{"compound": "L21 GaTiFe2", "method": "DFT-r2SCAN", "remark": "In frozen waves, with the same functional and other k-points, the mode nearest to the one at 117 cm⁻¹ lies at 128, so that frequency is doubtful", "highest mode slope [cm-1/GPa]": 2.8, "highest mode Gruneisen parameter": 1.19, "least Gruneisen parameter of modes from 50 cm-1": 1.19, "bulk modulus [GPa]": 119}